At the DFT-HSE06 level, KCu2InF8 (potassium copper indium fluoride) in I422 shows a computed smallest direct band-gap energy Eg,dir of 5.49 eV. At the DFT-r2SCAN level, Li2Sc2ZrSe6 (lithium scandium zirconium selenide) in C2/m shows a ΔHf of -1.75 eV per atom.